Simulation summary

HSE06 on r2SCAN+rVV10 geometries predicts that ZrO2 + 12.5 at.% Y + 6.25 at.% W (cation basis), orthorhombic Pbca, antipolar (0 GPa, Zr26Y4W2O64 quasirandom supercell, single configuration) (remark: not checked against measurements) has a HOMO offset relative to the polar orthorhombic Pca2_1 phase, with levels aligned at the anions of -0.10 eV and a conduction band edge relative to that of the polar Pca21 phase, with levels aligned at the anions of -0.07 eV.
HSE06 on r2SCAN+rVV10 geometries gives tetragonal (P42/nmc) Hf0.75Zr0.25O2 with Sc on 6.25% of the cation sites and compensating vacancies on 1.56% of the O sites (stress-free, one quasi-random Hf23Zr7Sc2O63 cell) (remark: not checked against measurements) a HOMO offset relative to the polar orthorhombic Pca2_1 phase, with levels aligned at the anions of -0.11 eV and a conduction band edge relative to that of the polar Pca21 phase, with levels aligned at the anions of 0.61 eV.
HSE06 on r2SCAN+rVV10 geometries predicts that tetragonal ZrO2:Sr,Mo (P42/nmc, 3.12% Sr and 3.12% Mo relative to all cations) (0 GPa, Zr30SrMoO64 quasirandom supercell, single configuration) (remark: not checked against measurements) has a HOMO offset relative to the polar orthorhombic Pca2_1 phase, with levels aligned at the anions of -0.16 eV and a conduction band edge relative to that of the polar Pca21 phase, with levels aligned at the anions of 0.44 eV.
HSE06 on r2SCAN+rVV10 geometries gives monoclinic (P21/c) ZrO2 with La on 6.25% of the cation sites and Cl on 3.12% of the anion sites (stress-free, one quasi-random Zr30La2O62Cl2 cell) (remark: not checked against measurements) a HOMO offset relative to the polar orthorhombic Pca2_1 phase, with levels aligned at the anions of -0.01 eV and a conduction band edge relative to that of the polar Pca21 phase, with levels aligned at the anions of -0.14 eV.
HSE06 on r2SCAN+rVV10 geometries predicts that antipolar orthorhombic (Pbca) ZrO2 with Se on 3.12% of the anion sites (stress-free, Zr32O62Se2 cell) (remark: not checked against measurements) has a HOMO offset relative to the polar orthorhombic Pca2_1 phase, with levels aligned at the anions of 0.01 eV and a conduction band edge relative to that of the polar Pca21 phase, with levels aligned at the anions of -0.08 eV.
HSE06 on r2SCAN+rVV10 geometries gives tetragonal (P42/nmc) ZrO2:Sc,Cl with Sc at a cation-site fraction of 6.25% and Cl at an anion-site fraction of 3.12% (0 GPa, Zr30Sc2O62Cl2 quasirandom supercell, single configuration) (remark: not checked against measurements; the tetragonal cell is distorted, and is tetragonal only on average) a HOMO offset relative to the polar orthorhombic Pca2_1 phase, with levels aligned at the anions of 0.35 eV and a conduction band edge relative to that of the polar Pca21 phase, with levels aligned at the anions of 0.15 eV.
HSE06 on r2SCAN+rVV10 geometries predicts that non-polar orthorhombic (Pbcn) HfO2 with N on 3.12% of the anion sites and F on 3.12% of the anion sites (stress-free, Hf32O60N2F2 cell) (remark: not checked against measurements) has a HOMO offset relative to the polar orthorhombic Pca2_1 phase, with levels aligned at the anions of 0.21 eV and a conduction band edge relative to that of the polar Pca21 phase, with levels aligned at the anions of 0.08 eV.
HSE06 on r2SCAN+rVV10 geometries predicts that Sr/Ta co-substituted Hf0.5Zr0.5O2 (monoclinic, P21/c) with cation fractions of 6.25% and 12.5%, respectively (0 GPa, Hf13Zr13Ta4Sr2O64 quasirandom supercell, single configuration) (remark: not checked against measurements) has a HOMO offset relative to the polar orthorhombic Pca2_1 phase, with levels aligned at the anions of -0.01 eV and a conduction band edge relative to that of the polar Pca21 phase, with levels aligned at the anions of -0.06 eV.
HSE06 on r2SCAN+rVV10 geometries predicts that t-HfO2:Ho (P42/nmc) with 6.25% Ho on the cation sublattice and 1.56% charge-compensating V_O on the O sublattice (0 GPa, Hf30Ho2O63 quasirandom supercell, single configuration) (remark: not checked against measurements; 4f levels left out) has a HOMO offset relative to the polar orthorhombic Pca2_1 phase, with levels aligned at the anions of -0.10 eV and a conduction band edge relative to that of the polar Pca21 phase, with levels aligned at the anions of 1.06 eV.
HSE06 on r2SCAN+rVV10 geometries gives non-polar orthorhombic (Pbcn) HfO2 with Mg on 6.25% of the cation sites and Mo on 6.25% of the cation sites (stress-free, one quasi-random Hf28Mg2Mo2O64 cell) (remark: not checked against measurements) a HOMO offset relative to the polar orthorhombic Pca2_1 phase, with levels aligned at the anions of -0.28 eV and a conduction band edge relative to that of the polar Pca21 phase, with levels aligned at the anions of 0.05 eV.
HSE06 on r2SCAN+rVV10 geometries predicts that antipolar orthorhombic (Pbca) HfO2 with Mg on 3.12% of the cation sites and Ta on 6.25% of the cation sites (stress-free, one quasi-random Hf29Ta2MgO64 cell) (remark: not checked against measurements) has a HOMO offset relative to the polar orthorhombic Pca2_1 phase, with levels aligned at the anions of -0.07 eV and a conduction band edge relative to that of the polar Pca21 phase, with levels aligned at the anions of -0.05 eV.
HSE06 on r2SCAN+rVV10 geometries gives Ga/V co-substituted Hf0.5Zr0.5O2 (monoclinic, P21/c) with cation fractions of 9.38% and 9.38%, respectively (0 GPa, Hf13Zr13Ga3V3O64 quasirandom supercell, single configuration) (remark: not checked against measurements) a HOMO offset relative to the polar orthorhombic Pca2_1 phase, with levels aligned at the anions of 0.11 eV and a conduction band edge relative to that of the polar Pca21 phase, with levels aligned at the anions of 0.32 eV.
HSE06 on r2SCAN+rVV10 geometries gives non-polar orthorhombic (Pbcn) Hf0.5Zr0.5O2 with N on 1.56% of the anion sites and F on 1.56% of the anion sites (0 GPa, Hf16Zr16O62NF quasirandom supercell, single configuration) (remark: not checked against measurements) a HOMO offset relative to the polar orthorhombic Pca2_1 phase, with levels aligned at the anions of 0.09 eV and a conduction band edge relative to that of the polar Pca21 phase, with levels aligned at the anions of 0.18 eV.
HSE06 on r2SCAN+rVV10 geometries gives vacancy-compensated Pbcn-HfO2 containing 12.5 at.% Y and 6.25 at.% Ti on a cation basis with 3.12% of its O sites empty (0 GPa, Hf26Y4Ti2O62 quasirandom supercell, single configuration) (remark: not checked against measurements; the polar phase is strongly distorted) a HOMO offset relative to the polar orthorhombic Pca2_1 phase, with levels aligned at the anions of -0.32 eV and a conduction band edge relative to that of the polar Pca21 phase, with levels aligned at the anions of 0.05 eV.
HSE06 on r2SCAN+rVV10 geometries predicts that N,H-codoped tetragonal HfO2 (P42/nmc) with anion-site fractions of 3.12% N and 3.12% H (Hf32O60N2H2 periodic cell, no epitaxial constraint, relaxed lattice) (remark: not checked against measurements) has a HOMO offset relative to the polar orthorhombic Pca2_1 phase, with levels aligned at the anions of 0.22 eV and a conduction band edge relative to that of the polar Pca21 phase, with levels aligned at the anions of 0.07 eV.
HSE06 on r2SCAN+rVV10 geometries predicts that non-polar orthorhombic (Pbcn) HfO2 with Sr on 3.12% of the cation sites, compensating vacancies on 1.56% of the O sites and uncompensated vacancies on 1.56% of the O sites (stress-free, one quasi-random Hf31SrO62 cell) (remark: not checked against measurements) has a HOMO offset relative to the polar orthorhombic Pca2_1 phase, with levels aligned at the anions of -0.18 eV and a conduction band edge relative to that of the polar Pca21 phase, with levels aligned at the anions of -0.35 eV.